{"formula": "MnPt2Ni5", "sg": "Cmmm", "xc": "MACE-MPA-0 (machine-learned potential)", "compression modulus [GPa]": 199}
{"formula": "TiTaIrRu5", "sg": "Pmm2", "xc": "GGA-PBEsol", "compression modulus [GPa]": 297}
{"formula": "ordered NaZnAs0.5P0.5", "sg": "P-4m2", "xc": "optB88-vdW", "compression modulus [GPa]": 55}
{"formula": "ordered Cd0.5Hg0.5Se", "sg": "P4/mmm", "case": "in the CdHgS2 lattice", "xc": "MACE-MPA-0 (machine-learned potential)", "compression modulus [GPa]": 108}
{"formula": "CsPbSb", "sg": "P63mc", "xc": "MACE-MPA-0 (machine-learned potential)", "compression modulus [GPa]": 18}
{"formula": "Cu2CdTiTe4", "sg": "I-42m", "xc": "PET-OMat-S (machine-learned potential)", "compression modulus [GPa]": 47}
{"formula": "C7H3F2P", "sg": "P21/m", "xc": "PET-MAD-S 1.6+D3(BJ) (machine-learned potential)", "compression modulus [GPa]": 8}
{"formula": "Mg2Cd2S3Te", "sg": "R3m", "xc": "GGA-PBEsol", "compression modulus [GPa]": 52}
{"formula": "Ti2VAu", "sg": "Ama2", "xc": "HSE06", "compression modulus [GPa]": 167}
{"formula": "Nb6AgHg3", "sg": "Amm2", "xc": "GGA-PBEsol", "compression modulus [GPa]": 142}
{"formula": "Zn2HgSe3", "sg": "P1", "xc": "PET-OMat-S (machine-learned potential)", "compression modulus [GPa]": 43}
{"formula": "Hf2Mn2N", "sg": "Cmmm", "case": "in the Hf2Ti2N lattice", "xc": "PET-OMat-S (machine-learned potential)", "compression modulus [GPa]": 77}
{"formula": "ordered AlP0.2As0.4Sb0.4", "sg": "I-4m2", "case": "in the Ga5PAs2Sb2 lattice", "xc": "PET-OMAD-S+D3(BJ) (machine-learned potential)", "compression modulus [GPa]": 72}
{"formula": "HfSc2Ga4", "sg": "Immm", "xc": "SevenNet-0 (machine-learned potential)", "compression modulus [GPa]": 100}
{"formula": "CsNa2P", "sg": "Fm-3m", "xc": "LDA", "compression modulus [GPa]": 26}
{"formula": "Sc8ZrN6", "sg": "R-3", "xc": "GGA-PBEsol", "compression modulus [GPa]": 133}